{"compound": "RuIr", "space_group": "P-3m1", "system": "(10-10) surface, 9.4 Å film", "method": "GGA-PBEsol", "surface energy σ [J/m^2]": 3.23}
{"compound": "HfSn2", "space_group": "P6222", "system": "(0001) surface, 5.1 Å film", "method": "r²SCAN", "remark": "doubtful: it includes the strain energy of another functional's geometry", "surface energy σ [J/m^2]": 1.15}
{"compound": "B1 sodium bromide", "system": "(110) surface, 12.6 Å film", "method": "DFT-LDA", "remark": "doubtful: it includes the strain energy of another functional's geometry", "surface energy σ [J/m^2]": 0.36, "experiment": "NaBr (Fm-3m): surface energy 0.178 J/m² ((001) face, extrapolated to 0 K, cleavage or contact angle)"}
{"compound": "CsRbI2", "space_group": "R-3m, No. 166", "system": "(11-20) surface, 8.1 Å film", "method": "GGA-PBE", "surface energy σ [J/m^2]": 0.15}
{"compound": "gamma-alane", "system": "(010) surface, 3.7 Å film", "method": "MACE-MPA-0 (machine-learned potential)", "surface energy σ [J/m^2]": 0.51}
{"compound": "RePtS2Te2", "space_group": "Imm2", "system": "(110) surface, 5.1 Å film", "method": "GGA-PBE", "remark": "doubtful: it includes the strain energy of another functional's geometry", "surface energy σ [J/m^2]": 0.35}
{"compound": "WNi", "space_group": "P4/mmm, No. 123", "system": "(110) surface, 3.7 Å film", "method": "r²SCAN", "surface energy σ [J/m^2]": 2.81}
{"compound": "PdNiSi2", "space_group": "P21", "system": "(001) surface, 9.3 Å film", "method": "PET-OMat-S (machine-learned potential)", "surface energy σ [J/m^2]": 0.58}
{"compound": "CdHg2Te3", "space_group": "Imm2, No. 44", "system": "(010) surface, 20.7 Å film", "method": "GGA-PBE", "remark": "doubtful: it includes the strain energy of another functional's geometry", "surface energy σ [J/m^2]": 0.10}
{"compound": "Cd5S3Se2", "space_group": "I-4m2, No. 119", "system": "(100) surface, 6.3 Å film", "method": "DFT-LDA", "remark": "doubtful: it includes the strain energy of another functional's geometry", "surface energy σ [J/m^2]": 0.55}
{"compound": "ruthenium metal", "space_group": "Fm-3m, No. 225", "system": "(001) surface, 5.6 Å film", "method": "EAM (force field)", "surface energy σ [J/m^2]": 2.86}
{"compound": "PdCo2Si6", "space_group": "P-3m1, No. 164", "system": "(10-10) surface, 9.8 Å film", "method": "r²SCAN", "surface energy σ [J/m^2]": 1.79}
{"compound": "Ge3C", "space_group": "P-6m2, No. 187", "system": "(11-20) surface, 3.6 Å film", "method": "PET-OMat-S (machine-learned potential)", "surface energy σ [J/m^2]": 0.19}
{"compound": "IrPtAu2", "space_group": "P-6m2, No. 187", "system": "(11-20) surface, 6.9 Å film", "method": "SevenNet-0 (machine-learned potential)", "surface energy σ [J/m^2]": 1.60}
{"compound": "omega-phase titanium", "system": "(11-20) surface, 11.3 Å film", "method": "MACE-MPA-0 (machine-learned potential)", "surface energy σ [J/m^2]": 1.84, "experiment": "Ti (P63/mmc): mean surface energy 1.7 J/m²"}
{"compound": "Si4C3Ge", "space_group": "Cm, No. 8", "system": "(010) surface, 8.0 Å film", "method": "GGA-PBEsol", "surface energy σ [J/m^2]": 1.13}
{"compound": "LiC6", "space_group": "P6/mmm, No. 191", "system": "(10-10) surface, 14.9 Å film", "method": "PET-OMat-S (machine-learned potential)", "surface energy σ [J/m^2]": 3.77}
{"compound": "chalcopyrite silver indium diselenide", "space_group": "I-42d, No. 122", "system": "(110) surface, 4.3 Å film", "method": "MACE-MPA-0 (machine-learned potential)", "surface energy σ [J/m^2]": 0.27}
{"compound": "PdZnAl4", "space_group": "R-3m, No. 166", "system": "(11-20) surface, 8.3 Å film", "method": "r²SCAN", "remark": "doubtful: it includes the strain energy of another functional's geometry", "surface energy σ [J/m^2]": 1.27}
{"compound": "FeB-type zirconium monogermanide", "system": "(100) surface, 7.0 Å film", "method": "GGA-PBEsol", "surface energy σ [J/m^2]": 2.25}
{"compound": "zinc metatitanate", "space_group": "Pna2_1, No. 33", "system": "(010) surface, 7.6 Å film", "method": "PBE+U", "remark": "doubtful: it includes the strain energy of another functional's geometry", "surface energy σ [J/m^2]": 1.25}
{"compound": "AgAl", "space_group": "P-6m2", "system": "(11-20) surface, 5.8 Å film", "method": "SevenNet-l3i5 (machine-learned potential)", "surface energy σ [J/m^2]": 0.91}
{"compound": "hafnia", "space_group": "P4_2/nmc, No. 137", "system": "(100) surface, 14.4 Å film", "method": "GGA-PBE", "surface energy σ [J/m^2]": 1.00}
{"compound": "w-boron nitride", "system": "(11-20) surface, 10.2 Å film", "method": "revPBE", "remark": "doubtful: it includes the strain energy of another functional's geometry", "surface energy σ [J/m^2]": 2.00}